Calculated properties

4H-SiC:Se (P63mc, [Se] = 1.3×10²¹ cm⁻³, 2.78% of C sites), dopants neutral and periodically repeated, site with 4 Si nearest neighbours (hexagonal), cell held at the undoped r2SCAN lattice, Wyckoff site symmetry m, SOC off by HSE06 on r2SCAN geometries (remark: not checked against measurements; another form is close in energy, and other methods may prefer it; the conduction band edge is ill-defined) -> doping-induced energy shift of the bottom level of the split CB edge manifold -0.972 eV, unfolded spectral weight of the lowest component of the split conduction band minimum 28 %, energy shift on doping of the second-lowest component of the split conduction band minimum -0.074 eV, spectral weight of the second-lowest level of the split conduction band edge 49 %, energy shift upon doping of the third-lowest level of the split conduction band minimum 0.420 eV, third-lowest split CB-edge level spectral weight 17 %
Ga-substituted cubic ZnS (F-43m) ([Ga] = 8.0×10²⁰ cm⁻³, 3.12% of Zn sites), periodic neutral impurities, r2SCAN lattice of the undoped host, spin-orbit coupling neglected by LAK on r2SCAN geometries (remark: not checked against measurements; the conduction band edge is ill-defined) -> dopant-induced energy shift of the lowest level arising from conduction-band-edge splitting in the majority-spin channel -0.719 eV, spectral weight of the lowest sublevel of the split conduction band edge (majority spin) 31 %, change in energy on doping of the second-lowest component of the split majority-spin conduction band edge 0.192 eV, majority-spin weight of the second-lowest level split from the CBM 67 %
γ-InSe:Si (R3m) with 6.25% of In replaced by Si (1.1 × 10^21 cm^-3), bulk, neutral dopants in a periodic supercell, site with 3 Se and 1 In neighbors above the layer midplane (along z), pristine r2SCAN+rVV10 lattice constants, 3m site symmetry, SOC neglected by r2SCAN on r2SCAN+rVV10 geometries (remark: not checked against measurements; another form is close in energy, and other methods may prefer it) -> doping-induced energy shift of the bottom level of the split CB edge manifold -0.339 eV, unfolded spectral weight of the lowest component of the split conduction band minimum 67 %, energy shift on doping of the second-lowest component of the split conduction band minimum 0.383 eV, spectral weight of the second-lowest level of the split conduction band edge 28 %
MgZnO2 (Pmc21) with Ta replacing 6.25% of the Zn atoms, i.e. 1.3×10²¹ Ta atoms per cm³, chemically ordered alloy, neutral supercell dopants, host r2SCAN lattice constants, m site symmetry, SOC neglected by TASK on r2SCAN geometries (remark: not checked against measurements; another form is close in energy, and other methods may prefer it; dopant states pin the Fermi level, so the carrier count is an estimate) -> doping-induced energy shift of the bottom level of the split CB edge manifold -1.264 eV, unfolded spectral weight of the lowest component of the split conduction band minimum 33 %, energy shift on doping of the second-lowest component of the split conduction band minimum 0.467 eV, spectral weight of the second-lowest level of the split conduction band edge 58 %
γ-InSe:Sn (R3m) with 6.25% of In replaced by Sn (1.1 × 10^21 cm^-3), bulk, neutral dopants in a periodic supercell, site with 3 Se and 1 In neighbors above the layer midplane (along z), pristine r2SCAN+rVV10 lattice constants, 3m site symmetry, SOC neglected by r2SCAN on r2SCAN+rVV10 geometries (remark: not checked against measurements; another form is close in energy, and other methods may prefer it; its carriers are neither clearly free nor bound; the conduction band edge is ill-defined) -> doping-induced energy shift of the bottom level of the split CB edge manifold -0.433 eV, unfolded spectral weight of the lowest component of the split conduction band minimum 48 %, energy shift on doping of the second-lowest component of the split conduction band minimum 0.185 eV, spectral weight of the second-lowest level of the split conduction band edge 50 %
HfS2 (P-3m1) with V on 11.1% of the Hf sites (1.7×10²¹ cm⁻³), bulk layered crystal, periodic array of neutral dopants, at the undoped r2SCAN+rVV10 lattice, no spin-orbit coupling by LAK on r2SCAN+rVV10 geometries (remark: not checked against measurements) -> dopant-induced shift of the lowest split conduction-band-edge level in the minority spin channel -0.192 eV, spectral wt. (lowest CB-edge sublevel, minority spin) 55 %, shift of the second-lowest minority-spin CBM-derived level upon doping 0.179 eV, spectral weight of the next-to-lowest minority-spin level formed by the splitting of the bottom of the conduction band 35 %, ΔE on doping of the third-lowest level into which the CB edge splits, minority spin 0.468 eV, spectral weight of the third-lowest component of the split conduction band edge, spin minority 8 %
C-substituted AlN (P63mc, Al-site dopant fraction 2.78%, dopant concentration 1.3×10²¹ cm⁻³), supercell with periodic neutral dopants, lattice constants from r2SCAN for the undoped host, m site, no spin-orbit by r²SCAN (remark: not checked against measurements) -> dopant-induced shift of the lowest split conduction-band-edge level in the minority spin channel -0.207 eV, spectral wt. (lowest CB-edge sublevel, minority spin) 56 %, shift of the second-lowest minority-spin CBM-derived level upon doping 0.012 eV, spectral weight of the next-to-lowest minority-spin level formed by the splitting of the bottom of the conduction band 31 %, ΔE on doping of the third-lowest level into which the CB edge splits, minority spin 0.841 eV, spectral weight of the third-lowest component of the split conduction band edge, spin minority 8 %
substitutionally W-doped Zn2SnO4 (P4122) (6.25% of Zn sites, 1.5×10²¹ cm⁻³), r2SCAN cell dimensions of the dopant-free crystal, periodic neutral dopants on 6-coordinate sites with O ligands, local point group 2, spin-orbit effects excluded by HSE06 on r2SCAN geometries (remark: not checked against measurements) -> dopant-induced energy shift of the lowest level arising from conduction-band-edge splitting in the majority-spin channel -0.573 eV, spectral weight of the lowest sublevel of the split conduction band edge (majority spin) 17 %, change in energy on doping of the second-lowest component of the split majority-spin conduction band edge -0.171 eV, majority-spin weight of the second-lowest level split from the CBM 81 %
4H-SiC:S (P63mc, [S] = 3.0×10²¹ cm⁻³, 6.25% of Si sites), neutral impurity under periodic boundary conditions, cubic-like (k) site surrounded by 4 C, site-symmetry group m (C_s), cell held at the undoped r2SCAN lattice, without spin-orbit coupling by LAK on r2SCAN geometries (remark: not checked against measurements) -> doping-induced energy shift of the bottom level of the split CB edge manifold -0.302 eV, unfolded spectral weight of the lowest component of the split conduction band minimum 23 %, energy shift on doping of the second-lowest component of the split conduction band minimum -0.140 eV, spectral weight of the second-lowest level of the split conduction band edge 19 %, energy shift upon doping of the third-lowest level of the split conduction band minimum -0.085 eV, third-lowest split CB-edge level spectral weight 24 %
GaN (space group P6_3mc) doped with 6.1×10²⁰ cm⁻³ of Pb replacing 1.39% of the Ga atoms, periodic neutral impurities, r2SCAN lattice of the undoped host, spin-orbit coupling neglected by r²SCAN (remark: not checked against measurements; its carriers are neither clearly free nor bound; the conduction band edge is ill-defined) -> dopant-induced energy shift of the lowest level arising from conduction-band-edge splitting in the majority-spin channel -0.595 eV, spectral weight of the lowest sublevel of the split conduction band edge (majority spin) 43 %, change in energy on doping of the second-lowest component of the split majority-spin conduction band edge 0.303 eV, majority-spin weight of the second-lowest level split from the CBM 57 %
MgZnO2 in space group Pmc2₁ with 3.12% Ge substitution on the Mg sublattice, 6.6×10²⁰ cm⁻³, ordered alloy, periodically repeated neutral dopants, lattice constants fixed at the undoped r2SCAN values, no SOC by TASK on r2SCAN geometries (remark: not checked against measurements) -> doping-induced energy shift of the bottom level of the split CB edge manifold -2.237 eV, unfolded spectral weight of the lowest component of the split conduction band minimum 8 %, energy shift on doping of the second-lowest component of the split conduction band minimum 0.149 eV, spectral weight of the second-lowest level of the split conduction band edge 89 %
F-43m 3C-SiC with 1.56% O occupancy of the Si site (7.6×10²⁰ cm⁻³), periodic dopants (q = 0, site sym. mm2), undoped r2SCAN cell, w/o SOC by LAK on r2SCAN geometries (remark: not checked against measurements) -> dopant-induced energy shift of the lowest level arising from conduction-band-edge splitting in the majority-spin channel 0.069 eV, spectral weight of the lowest sublevel of the split conduction band edge (majority spin) 65 %, change in energy on doping of the second-lowest component of the split majority-spin conduction band edge 0.143 eV, majority-spin weight of the second-lowest level split from the CBM 30 %
cubic BN (F-43m) with O/(O+N) = 3.12% (2.7×10²¹ cm⁻³), periodic neutral impurities, r2SCAN lattice of the undoped host, spin-orbit coupling neglected by HSE06 on r2SCAN geometries (remark: not checked against measurements) -> doping-induced energy shift of the bottom level of the split CB edge manifold -0.801 eV, unfolded spectral weight of the lowest component of the split conduction band minimum 31 %, energy shift on doping of the second-lowest component of the split conduction band minimum 0.056 eV, spectral weight of the second-lowest level of the split conduction band edge 67 %
3C-SiC (F-43m) with O on 6.25% of the Si sites (3.0×10²¹ cm⁻³), periodic array of neutral dopants, at the undoped r2SCAN lattice, site symmetry mm2, no spin-orbit coupling by LAK on r2SCAN geometries (remark: not checked against measurements) -> dopant-induced shift of the lowest split conduction-band-edge level in the minority spin channel 0.339 eV, spectral wt. (lowest CB-edge sublevel, minority spin) 29 %, shift of the second-lowest minority-spin CBM-derived level upon doping 0.394 eV, spectral weight of the next-to-lowest minority-spin level formed by the splitting of the bottom of the conduction band 53 %
Te-substituted GaSb (F-43m, 1.56% Te occupancy on the Sb site, 2.7×10²⁰ cm⁻³), periodically repeated neutral impurity, at the pure host's r2SCAN+rVV10 lattice constants, SOC not included by r²SCAN (remark: not checked against measurements) -> doping-induced energy shift of the bottom level of the split CB edge manifold -0.060 eV, unfolded spectral weight of the lowest component of the split conduction band minimum 89 %, energy shift on doping of the second-lowest component of the split conduction band minimum 0.114 eV, spectral weight of the second-lowest level of the split conduction band edge 9 %
Cl-substituted 2H-WSe2 (P63/mmc, 2.08% of Se replaced, N_Cl = 6.7×10²⁰ cm⁻³), neutral dopants periodically arranged in the layered bulk, cell fixed to the undoped r2SCAN+rVV10 one, spin-orbit interaction omitted by LAK on r2SCAN+rVV10 geometries (remark: not checked against measurements) -> dopant-induced energy shift of the lowest level arising from conduction-band-edge splitting in the majority-spin channel -0.150 eV, spectral weight of the lowest sublevel of the split conduction band edge (majority spin) 39 %, change in energy on doping of the second-lowest component of the split majority-spin conduction band edge -0.056 eV, majority-spin weight of the second-lowest level split from the CBM 8 %, change on doping of the energy of the third-lowest level split off the conduction band edge, majority-spin channel -0.012 eV, majority-spin spectral weight of the third-lowest split conduction-band-edge level 40 %
diamond (Fd-3m) with Sn on 0.781% of the C sites (1.4×10²¹ cm⁻³), periodic array of neutral dopants, at the undoped r2SCAN lattice, no spin-orbit coupling by LAK on r2SCAN geometries (remark: not checked against measurements) -> doping-induced energy shift of the bottom level of the split CB edge manifold -0.025 eV, unfolded spectral weight of the lowest component of the split conduction band minimum 69 %, energy shift on doping of the second-lowest component of the split conduction band minimum 0.018 eV, spectral weight of the second-lowest level of the split conduction band edge 27 %
Be-doped Ge (Fd-3m, 3.12 at.% substitutional Be, 1.4×10²¹ cm⁻³), periodic charge-neutral doping, pristine r2SCAN lattice constants, SOC not included, using the L-valley conduction band edge by r²SCAN (remark: not checked against measurements) -> doping-induced energy shift of the bottom level of the split CB edge manifold 0.113 eV, unfolded spectral weight of the lowest component of the split conduction band minimum 74 %, energy shift on doping of the second-lowest component of the split conduction band minimum 0.471 eV, spectral weight of the second-lowest level of the split conduction band edge 20 %
diamond (Fd-3m) with N on 3.12% of the C sites (5.5×10²¹ cm⁻³), periodic array of neutral dopants, at the undoped r2SCAN lattice, site symmetry 3m, no spin-orbit coupling by r²SCAN (remark: not checked against measurements) -> dopant-induced shift of the lowest split conduction-band-edge level in the minority spin channel -0.444 eV, spectral wt. (lowest CB-edge sublevel, minority spin) 69 %, shift of the second-lowest minority-spin CBM-derived level upon doping 0.428 eV, spectral weight of the next-to-lowest minority-spin level formed by the splitting of the bottom of the conduction band 20 %
HfS2 (P-3m1) with 2.08% Br substitution for S (6.2×10²⁰ cm⁻³), neutral dopants periodically arranged in the layered bulk, cell fixed to the undoped r2SCAN+rVV10 one, spin-orbit interaction omitted by HSE06 on r2SCAN+rVV10 geometries (remark: not checked against measurements) -> doping-induced energy shift of the bottom level of the split CB edge manifold -0.111 eV, unfolded spectral weight of the lowest component of the split conduction band minimum 26 %, energy shift on doping of the second-lowest component of the split conduction band minimum -0.024 eV, spectral weight of the second-lowest level of the split conduction band edge 63 %, energy shift upon doping of the third-lowest level of the split conduction band minimum 0.115 eV, third-lowest split CB-edge level spectral weight 10 %
S-substituted AlAs (F-43m, 3.12% S occupancy on the As site, 6.8×10²⁰ cm⁻³), periodic neutral impurities, r2SCAN lattice of the undoped host, spin-orbit coupling neglected by LAK on r2SCAN geometries (remark: not checked against measurements) -> doping-induced energy shift of the bottom level of the split CB edge manifold -0.102 eV, unfolded spectral weight of the lowest component of the split conduction band minimum 30 %, energy shift on doping of the second-lowest component of the split conduction band minimum -0.018 eV, spectral weight of the second-lowest level of the split conduction band edge 66 %
S-substituted SiGe (F-43m, 1.56% S occupancy on the Si site, 3.7×10²⁰ cm⁻³), neutral dopants periodically arranged in the ordered alloy, cell fixed to the undoped r2SCAN one, site point group -43m, spin-orbit interaction omitted by LAK on r2SCAN geometries (remark: not checked against measurements; another form is close in energy, and other methods may prefer it; its carriers are neither clearly free nor bound; the conduction band edge is ill-defined) -> doping-induced energy shift of the bottom level of the split CB edge manifold -0.277 eV, unfolded spectral weight of the lowest component of the split conduction band minimum 24 %, energy shift on doping of the second-lowest component of the split conduction band minimum 0.006 eV, spectral weight of the second-lowest level of the split conduction band edge 44 %, energy shift upon doping of the third-lowest level of the split conduction band minimum 0.123 eV, third-lowest split CB-edge level spectral weight 30 %
Cl-substituted 2H-WS2 (P63/mmc, 2.08% of S replaced, N_Cl = 7.7×10²⁰ cm⁻³), 3D bulk layered phase, charge-neutral ordered dopants, undoped r2SCAN+rVV10 cell, 3m dopant site, no spin-orbit by r2SCAN on r2SCAN+rVV10 geometries (remark: not checked against measurements; another form is close in energy, and other methods may prefer it) -> doping-induced energy shift of the bottom level of the split CB edge manifold -0.188 eV, unfolded spectral weight of the lowest component of the split conduction band minimum 28 %, energy shift on doping of the second-lowest component of the split conduction band minimum -0.091 eV, spectral weight of the second-lowest level of the split conduction band edge 14 %, energy shift upon doping of the third-lowest level of the split conduction band minimum -0.038 eV, third-lowest split CB-edge level spectral weight 27 %
Br-substituted 2H-MoTe2 (P63/mmc, 2.08% of Te replaced, N_Br = 5.4×10²⁰ cm⁻³), bulk layered, fixed cell of the undoped crystal (r2SCAN+rVV10), periodic neutral dopants, mirror-only m site, SOC excluded by LAK on r2SCAN+rVV10 geometries (remark: not checked against measurements; another form is close in energy, and other methods may prefer it) -> dopant-induced shift of the lowest split conduction-band-edge level in the minority spin channel -0.021 eV, spectral wt. (lowest CB-edge sublevel, minority spin) 61 %, shift of the second-lowest minority-spin CBM-derived level upon doping 0.031 eV, spectral weight of the next-to-lowest minority-spin level formed by the splitting of the bottom of the conduction band 33 %